Simulation summary

We ran r2SCAN+rVV10 on orthorhombic PbCl2 and found that its main component V_zz of the EFG tensor at Pb is 3.84 ×10²¹ V/m² and its asymmetry parameter of the electric field gradient at Pb is 1. We ran r2SCAN+rVV10 on tetragonal GaMg2AgSe4 (I-42m) and found that its main component V_zz of the EFG tensor at Ga is -0.46 ×10²¹ V/m², its asymmetry parameter of the electric field gradient at Ga is 0.00, its unsigned quadrupole coupling constant (QCC) of Ga is 1.92 MHz, its highest-frequency Ga NQR line is 0.959 MHz, its main component V_zz of the EFG tensor at Se is 17.2 ×10²¹ V/m² and its asymmetry parameter of the electric field gradient at Se is 0.07. We ran r2SCAN+U on monoclinic Ni2CaO4 (C2/c) and found that its main component V_zz of the EFG tensor at Ca is 4.24 ×10²¹ V/m², its asymmetry parameter of the electric field gradient at Ca is 0.27, its unsigned quadrupole coupling constant (QCC) of Ca is 4.19 MHz and its highest-frequency Ca NQR line is 0.891 MHz. When orthorhombic RuWB (Pnma) is calculated with r²SCAN, the main component V_zz of the EFG tensor at W is 13.3 ×10²¹ V/m², the asymmetry parameter of the electric field gradient at W is 0.43, the main component V_zz of the EFG tensor at Ru is -6.85 ×10²¹ V/m², the asymmetry parameter of the electric field gradient at Ru is 0.21, the unsigned quadrupole coupling constant (QCC) of Ru is 76.2 MHz and the highest-frequency Ru NQR line is 22.7 MHz. When Tl2AgYBr6 (P21/c) is calculated with r2SCAN+rVV10, the main component V_zz of the EFG tensor at Tl is -3.80 ×10²¹ V/m², the asymmetry parameter of the electric field gradient at Tl is 0.16, the main component V_zz of the EFG tensor at Ag is 1.37 ×10²¹ V/m², the asymmetry parameter of the electric field gradient at Ag is 0.72, the main component V_zz of the EFG tensor at Y is -0.82 ×10²¹ V/m² and the asymmetry parameter of the electric field gradient at Y is 0.92. When YZrSi (P4/nmm) is calculated with r²SCAN, the main component V_zz of the EFG tensor at Si is -0.23 ×10²¹ V/m² and the asymmetry parameter of the electric field gradient at Si is 0.00. When hexagonal NiTmP (P63/mmc) is calculated with r²SCAN, the main component V_zz of the EFG tensor at Ni is 5.18 ×10²¹ V/m², the asymmetry parameter of the electric field gradient at Ni is 0.00, the unsigned quadrupole coupling constant (QCC) of Ni is 20.3 MHz, the highest-frequency Ni NQR line is 10.2 MHz, the main component V_zz of the EFG tensor at P is -0.19 ×10²¹ V/m² and the asymmetry parameter of the electric field gradient at P is 0.00. When Ce2PS (I41/amd) is calculated with r²SCAN, the main component V_zz of the EFG tensor at P is -0.53 ×10²¹ V/m², the asymmetry parameter of the electric field gradient at P is 0.00, the main component V_zz of the EFG tensor at S is 0.43 ×10²¹ V/m², the asymmetry parameter of the electric field gradient at S is 0.00, the unsigned quadrupole coupling constant (QCC) of S is 0.716 MHz and the highest-frequency S NQR line is 0.358 MHz. We ran r²SCAN on hexagonal CuPdIrMg3Y3 (P-6) and found that its main component V_zz of the EFG tensor at Pd is 5.93 ×10²¹ V/m², its asymmetry parameter of the electric field gradient at Pd is 0.00, its unsigned quadrupole coupling constant (QCC) of Pd is 94.6 MHz, its highest-frequency Pd NQR line is 28.4 MHz, its main component V_zz of the EFG tensor at Cu is 0.97 ×10²¹ V/m² and its asymmetry parameter of the electric field gradient at Cu is 0.00. We ran r²SCAN on tetragonal Zn4AgBa2Ge3 (P-4m2) and found that its main component V_zz of the EFG tensor at Ba is 3.67 ×10²¹ V/m², its asymmetry parameter of the electric field gradient at Ba is 0.43, its unsigned quadrupole coupling constant (QCC) of Ba is 21.0 MHz, its highest-frequency Ba NQR line is 10.8 MHz, its main component V_zz of the EFG tensor at Ag is 8.87 ×10²¹ V/m² and its asymmetry parameter of the electric field gradient at Ag is 0.00. We ran r²SCAN on KCu4Se3 (P4/mmm) and found that its main component V_zz of the EFG tensor at K is -0.52 ×10²¹ V/m², its asymmetry parameter of the electric field gradient at K is 0.00, its unsigned quadrupole coupling constant (QCC) of K is 0.765 MHz, its highest-frequency K NQR line is 0.382 MHz, its main component V_zz of the EFG tensor at Cu is -3.24 ×10²¹ V/m² and its asymmetry parameter of the electric field gradient at Cu is 0.17. When monoclinic SnGa2Pt8 (C2/m) is calculated with r²SCAN, the main component V_zz of the EFG tensor at Ga is 4.52 ×10²¹ V/m², the asymmetry parameter of the electric field gradient at Ga is 0.89, the unsigned quadrupole coupling constant (QCC) of Ga is 18.7 MHz, the highest-frequency Ga NQR line is 10.5 MHz, the main component V_zz of the EFG tensor at Sn is -15.9 ×10²¹ V/m² and the asymmetry parameter of the electric field gradient at Sn is 0.70. When La2AgIn (P4/mmm) is calculated with r²SCAN, the main component V_zz of the EFG tensor at In is -10.0 ×10²¹ V/m², the asymmetry parameter of the electric field gradient at In is 0.00, the unsigned quadrupole coupling constant (QCC) of In is 187 MHz and the highest-frequency In NQR line is 31.2 MHz. We ran r²SCAN on orthorhombic GaYLaGe (Amm2) and found that its main component V_zz of the EFG tensor at La is -2.74 ×10²¹ V/m², its asymmetry parameter of the electric field gradient at La is 0.76, its unsigned quadrupole coupling constant (QCC) of La is 13.6 MHz, its highest-frequency La NQR line is 2.74 MHz, its main component V_zz of the EFG tensor at Y is 1.04 ×10²¹ V/m² and its asymmetry parameter of the electric field gradient at Y is 0.17. We ran r²SCAN on Ag5Au2Ge (Pbam) and found that its main component V_zz of the EFG tensor at Ge is -0.86 ×10²¹ V/m², its asymmetry parameter of the electric field gradient at Ge is 0.11, its unsigned quadrupole coupling constant (QCC) of Ge is 4.10 MHz and its highest-frequency Ge NQR line is 0.683 MHz. When tetragonal Li2RbSbS4 (I-42m) is calculated with r2SCAN+rVV10, the main component V_zz of the EFG tensor at Rb is 0.32 ×10²¹ V/m², the asymmetry parameter of the electric field gradient at Rb is 0.00, the unsigned quadrupole coupling constant (QCC) of Rb is 1.05 MHz, the highest-frequency Rb NQR line is 0.523 MHz, the main component V_zz of the EFG tensor at Li is 0.156 ×10²¹ V/m² and the asymmetry parameter of the electric field gradient at Li is 0.00. When tetragonal W2La3N6 (I4/mmm) is calculated with r²SCAN, the main component V_zz of the EFG tensor at W is 35.6 ×10²¹ V/m² and the asymmetry parameter of the electric field gradient at W is 0.00. When tetragonal Ga2AgHf (P4/mmm) is calculated with r²SCAN, the main component V_zz of the EFG tensor at Ga is 9.50 ×10²¹ V/m², the asymmetry parameter of the electric field gradient at Ga is 0.39, the unsigned quadrupole coupling constant (QCC) of Ga is 39.3 MHz and the highest-frequency Ga NQR line is 20.1 MHz. When CuZr5S10 (P1) is calculated with r²SCAN, the main component V_zz of the EFG tensor at Cu is -1.24 ×10²¹ V/m², the asymmetry parameter of the electric field gradient at Cu is 0.21, the unsigned quadrupole coupling constant (QCC) of Cu is 6.62 MHz and the highest-frequency Cu NQR line is 3.33 MHz. We ran r2SCAN+rVV10 on triclinic C3H12NNaO8P2 (P-1) and found that its main component V_zz of the EFG tensor at Na is 0.74 ×10²¹ V/m², its asymmetry parameter of the electric field gradient at Na is 0.74, its unsigned quadrupole coupling constant (QCC) of Na is 1.87 MHz, its highest-frequency Na NQR line is 1.02 MHz, its main component V_zz of the EFG tensor at N is 2.26 ×10²¹ V/m² and its asymmetry parameter of the electric field gradient at N is 0.57. We ran r2SCAN+rVV10 on hexagonal TmCsS2 (P63/mmc) and found that its main component V_zz of the EFG tensor at Cs is -19.4 ×10²¹ V/m², its asymmetry parameter of the electric field gradient at Cs is 0.00, its unsigned quadrupole coupling constant (QCC) of Cs is 1.61 MHz, its highest-frequency Cs NQR line is 0.346 MHz, its main component V_zz of the EFG tensor at S is -0.32 ×10²¹ V/m² and its asymmetry parameter of the electric field gradient at S is 0.00. When orthorhombic CaTl2RbCl5 (Immm) is calculated with r2SCAN+rVV10, the main component V_zz of the EFG tensor at Ca is -0.86 ×10²¹ V/m², the asymmetry parameter of the electric field gradient at Ca is 0.80, the unsigned quadrupole coupling constant (QCC) of Ca is 0.851 MHz and the highest-frequency Ca NQR line is 0.170 MHz. When orthorhombic GaIn2Pd5 (Pbam) is calculated with r²SCAN, the main component V_zz of the EFG tensor at In is 4.08 ×10²¹ V/m², the asymmetry parameter of the electric field gradient at In is 0.37, the unsigned quadrupole coupling constant (QCC) of In is 76.2 MHz, the highest-frequency In NQR line is 12.6 MHz, the main component V_zz of the EFG tensor at Ga is 6.07 ×10²¹ V/m² and the asymmetry parameter of the electric field gradient at Ga is 0.35. When monoclinic Al3Ni2Eu2 (C2/m) is calculated with r²SCAN, the main component V_zz of the EFG tensor at Eu is -19.1 ×10²¹ V/m², the asymmetry parameter of the electric field gradient at Eu is 0.72, the unsigned quadrupole coupling constant (QCC) of Eu is 417 MHz, the highest-frequency Eu NQR line is 116 MHz, the main component V_zz of the EFG tensor at Ni is 3.17 ×10²¹ V/m² and the asymmetry parameter of the electric field gradient at Ni is 0.60. When trigonal ZrBiSbO6 (P-31c) is calculated with r²SCAN, the main component V_zz of the EFG tensor at Bi is -3.66 ×10²¹ V/m², the asymmetry parameter of the electric field gradient at Bi is 0.00, the unsigned quadrupole coupling constant (QCC) of Bi is 37.3 MHz, the highest-frequency Bi NQR line is 6.22 MHz, the main component V_zz of the EFG tensor at Zr is 8.12 ×10²¹ V/m² and the asymmetry parameter of the electric field gradient at Zr is 0.00. When tetragonal PbNa (I41/acd) is calculated with r²SCAN, the main component V_zz of the EFG tensor at Pb is 17.8 ×10²¹ V/m² and the asymmetry parameter of the electric field gradient at Pb is 0.81. When orthorhombic AcP3N6 (Ibam) is calculated with r²SCAN, the main component V_zz of the EFG tensor at Ac is -31.3 ×10²¹ V/m² and the asymmetry parameter of the electric field gradient at Ac is 0.86. We ran r²SCAN on orthorhombic ZnCdO2 (Pmn21) and found that its main component V_zz of the EFG tensor at Cd is 2.78 ×10²¹ V/m², its asymmetry parameter of the electric field gradient at Cd is 0.81, its main component V_zz of the EFG tensor at Zn is 1.06 ×10²¹ V/m², its asymmetry parameter of the electric field gradient at Zn is 0.38, its unsigned quadrupole coupling constant (QCC) of Zn is 3.11 MHz and its highest-frequency Zn NQR line is 0.909 MHz. We ran r2SCAN+U+rVV10 on monoclinic VCaTlBr6 (C2/c) and found that its main component V_zz of the EFG tensor at Tl is -1.46 ×10²¹ V/m², its asymmetry parameter of the electric field gradient at Tl is 0.33, its main component V_zz of the EFG tensor at Ca is 0.81 ×10²¹ V/m², its asymmetry parameter of the electric field gradient at Ca is 0.36, its unsigned quadrupole coupling constant (QCC) of Ca is 0.794 MHz and its highest-frequency Ca NQR line is 0.168 MHz. When hexagonal Ru3Ta (P63/mmc) is calculated with r²SCAN, the main component V_zz of the EFG tensor at Ta is -6.69 ×10²¹ V/m², the asymmetry parameter of the electric field gradient at Ta is 0.00, the unsigned quadrupole coupling constant (QCC) of Ta is 513 MHz, the highest-frequency Ta NQR line is 110 MHz, the main component V_zz of the EFG tensor at Ru is 2.32 ×10²¹ V/m² and the asymmetry parameter of the electric field gradient at Ru is 0.46. When BaCd2P2 (P-3m1) is calculated with r2SCAN+rVV10, the main component V_zz of the EFG tensor at Ba is -2.24 ×10²¹ V/m², the asymmetry parameter of the electric field gradient at Ba is 0.00, the unsigned quadrupole coupling constant (QCC) of Ba is 12.8 MHz, the highest-frequency Ba NQR line is 6.39 MHz, the main component V_zz of the EFG tensor at Cd is 2.64 ×10²¹ V/m² and the asymmetry parameter of the electric field gradient at Cd is 0.00. We ran r2SCAN+rVV10 on triclinic C24H36N2NiO8 (P1) and found that its main component V_zz of the EFG tensor at Ni is 5.96 ×10²¹ V/m², its asymmetry parameter of the electric field gradient at Ni is 0.21, its unsigned quadrupole coupling constant (QCC) of Ni is 23.4 MHz and its highest-frequency Ni NQR line is 11.8 MHz.